Simulation summary

Q: What does DFT (r2SCAN) give for a neutral Ir vacancy (next to 10 Ir and 2 Nb) in cubic NbIr7 (Fm-3m, cubic) (32-site supercell)?
A: The mean outward shift of the defect site's first shell of neighbours is -0.026 Å and the largest shift of a host atom is 0.110 Å.

Q: What does DFT-PBEsol give for a neutral Gd vacancy in monoclinic KGdPdO3 (C2/m, monoclinic) (36-site supercell)?
A: The mean outward shift of the defect site's first shell of neighbours is 0.261 Å and the largest shift of a host atom is 0.341 Å.

Task: estimate the DFT-PBEsol result for a neutral Co vacancy (8-fold site) in rhombohedral Fe3Co2Ga3 (R3m, rhombohedral) (48-site supercell).
Answer: mean outward shift of the defect site's first shell of neighbours -0.117 Å and largest shift of a host atom 0.244 Å

Q: What does DFT (r2SCAN) give for a neutral Ge vacancy in LaIr2GeSi (I4mm) (25-atom cell)?
A: The mean outward shift of the defect site's first shell of neighbours is 0.030 Å and the largest shift of a host atom is 0.098 Å.

Q: What does DFT (r2SCAN) give for a neutral Al-on-Sc antisite (site 1 of 3) in ScAlN2 (P4mm) (48-atom cell)?
A: The mean outward shift of the defect site's first shell of neighbours is -0.080 Å and the largest shift of a host atom is 0.116 Å.

Q: What does DFT (r2SCAN) give for neutral Co on the Y site in cubic YMnCo4 (F-43m, cubic) (24-site supercell)?
A: The mean outward shift of the defect site's first shell of neighbours is -0.123 Å and the largest shift of a host atom is 0.293 Å.

Q: What does DFT (r2SCAN) give for a neutral Nb vacancy in monoclinic Zr4Nb2C3N3 (C2/m, monoclinic) (36-site supercell)?
A: The mean outward shift of the defect site's first shell of neighbours is 0.133 Å and the largest shift of a host atom is 0.185 Å.

Q: What does DFT-PBEsol give for neutral Si on the Au site (4-fold site) in tetragonal GdAu2Si2 (P4/nmm, tetragonal) (30-site supercell)?
A: The mean outward shift of the defect site's first shell of neighbours is -0.017 Å and the largest shift of a host atom is 0.036 Å.

Q: What does DFT (r2SCAN) give for a neutral Sc vacancy (14-fold site) in triclinic Sc3Se (P1, triclinic) (32-site supercell)?
A: The mean outward shift of the defect site's first shell of neighbours is 0.028 Å and the largest shift of a host atom is 0.318 Å.

Task: estimate the DFT (r2SCAN) result for neutral Ni on the Si site (site 2 of 2) in cubic HfTi3Ni4Si4 (P-43m, cubic) (24-site supercell).
Answer: mean outward shift of the defect site's first shell of neighbours 0.063 Å and largest shift of a host atom 0.068 Å

Q: What does DFT (r2SCAN) give for a neutral Ti vacancy in TiRu2IrCo4 (C2/m) (32-atom cell)?
A: The mean outward shift of the defect site's first shell of neighbours is -0.063 Å and the largest shift of a host atom is 0.071 Å.

Q: What does DFT (r2SCAN) give for a neutral Pd vacancy (site 1 of 5) in tetragonal ZrPd12Bi3 (P4/mmm, tetragonal) (32-site supercell)?
A: The mean outward shift of the defect site's first shell of neighbours is -0.041 Å and the largest shift of a host atom is 0.063 Å.

Task: estimate the DFT (r2SCAN) result for a neutral Mg vacancy (site 1 of 3) in monoclinic Mg3CdZn2Te6 (Cm, monoclinic) (36-site supercell).
Answer: mean outward shift of the defect site's first shell of neighbours -0.157 Å and largest shift of a host atom 0.338 Å

Q: What does DFT (r2SCAN) give for a neutral Ge vacancy in hexagonal Ta2Mn3Ge (P63/mmc, hexagonal) (36-site supercell)?
A: The mean outward shift of the defect site's first shell of neighbours is -0.138 Å and the largest shift of a host atom is 0.150 Å.

Q: What does DFT (r2SCAN) give for a neutral Sn-on-Se antisite (next to 2 Sn and 1 Ti) in Ti2Sn2S5Se3 (Cm) (24-atom cell)?
A: The mean outward shift of the defect site's first shell of neighbours is 0.060 Å and the largest shift of a host atom is 0.358 Å.

Task: estimate the DFT (r2SCAN) result for a neutral Ga vacancy (site 2 of 6) in Ga8N7P (Cm) (32-atom cell).
Answer: mean outward shift of the defect site's first shell of neighbours -0.208 Å and largest shift of a host atom 1.248 Å

Q: What does DFT (r2SCAN) give for a neutral B vacancy in tetragonal Ru4Al3B2 (P4/mmm, tetragonal) (36-site supercell)?
A: The mean outward shift of the defect site's first shell of neighbours is 0.001 Å and the largest shift of a host atom is 0.103 Å.

Task: estimate the DFT (r2SCAN) result for neutral Ta on the W site in rhombohedral Ta2V3W (R-3m, rhombohedral) (24-site supercell).
Answer: mean outward shift of the defect site's first shell of neighbours 0.023 Å and largest shift of a host atom 0.024 Å

Task: estimate the DFT-PBEsol result for a neutral Zn vacancy (site 1 of 3) in CdZnS2 (P3m1) (36-atom cell).
Answer: mean outward shift of the defect site's first shell of neighbours -0.008 Å and largest shift of a host atom 0.276 Å

Q: What does DFT (r2SCAN) give for a neutral N vacancy in orthorhombic Ti3InN (Cmmm, orthorhombic) (30-site supercell)?
A: The mean outward shift of the defect site's first shell of neighbours is -0.010 Å and the largest shift of a host atom is 0.030 Å.

Q: What does r2SCAN+D3(BJ) give for neutral S on the Hf site in trigonal HfZrS3Te (P-3m1, trigonal) (36-site supercell)?
A: The mean outward shift of the defect site's first shell of neighbours is -0.034 Å and the largest shift of a host atom is 0.226 Å.

Q: What does DFT (r2SCAN) give for a neutral P vacancy in Sc2PAs (R-3m) (28-atom cell)?
A: The mean outward shift of the defect site's first shell of neighbours is 0.091 Å and the largest shift of a host atom is 0.093 Å.

Q: What does DFT (r2SCAN) give for a neutral Cr vacancy in cubic Nb3Cr (Fm-3m, cubic) (32-site supercell)?
A: The mean outward shift of the defect site's first shell of neighbours is -0.025 Å and the largest shift of a host atom is 0.038 Å.

Q: What does DFT (r2SCAN) give for neutral Hf on the Ga site (next to 8 Ga and 4 Hf) in tetragonal HfMoGa6 (P4/mmm, tetragonal) (32-site supercell)?
A: The mean outward shift of the defect site's first shell of neighbours is 0.028 Å and the largest shift of a host atom is 0.133 Å.

Q: What does DFT (r2SCAN) give for a neutral P vacancy in tetragonal CaPt7Bi2P2 (I4/mmm, tetragonal) (24-site supercell)?
A: The mean outward shift of the defect site's first shell of neighbours is -0.356 Å and the largest shift of a host atom is 0.996 Å.

Q: What does DFT (r2SCAN) give for a neutral Ga-on-Zn antisite (next to 4 Mg and 8 Pd) in MgPd4Zn2Ga (P4/mmm) (32-atom cell)?
A: The mean outward shift of the defect site's first shell of neighbours is -0.002 Å and the largest shift of a host atom is 0.024 Å.

Task: estimate the DFT (r2SCAN) result for a neutral Ge vacancy (site 1 of 7) in Sn3Si5CGe7 (Cm) (48-atom cell).
Answer: mean outward shift of the defect site's first shell of neighbours -0.528 Å and largest shift of a host atom 2.109 Å

Q: What does DFT (r2SCAN) give for a neutral Ni-on-Al antisite (site 4 of 6) in Ti4NiAgAl6 (Imm2) (24-atom cell)?
A: The mean outward shift of the defect site's first shell of neighbours is -0.079 Å and the largest shift of a host atom is 0.283 Å.

Task: estimate the DFT (r2SCAN) result for a neutral Ti vacancy in Ti3Ir2NiAl3 (P-62m) (27-atom cell).
Answer: mean outward shift of the defect site's first shell of neighbours -0.046 Å and largest shift of a host atom 0.245 Å

Q: What does DFT (r2SCAN) give for a neutral O vacancy (site 4 of 4) in Sc2TaNbO8 (P2) (24-atom cell)?
A: The mean outward shift of the defect site's first shell of neighbours is -0.015 Å and the largest shift of a host atom is 0.058 Å.

Task: estimate the DFT (r2SCAN) result for a neutral Hf vacancy (next to 6 N) in trigonal Hf2Nb4CN5 (P3m1, trigonal) (48-site supercell).
Answer: mean outward shift of the defect site's first shell of neighbours 0.066 Å and largest shift of a host atom 0.075 Å

Task: estimate the DFT (r2SCAN) result for a neutral Nb vacancy (12-fold site) in Nb3VRu4 (P4/mmm) (32-atom cell).
Answer: mean outward shift of the defect site's first shell of neighbours -0.013 Å and largest shift of a host atom 0.155 Å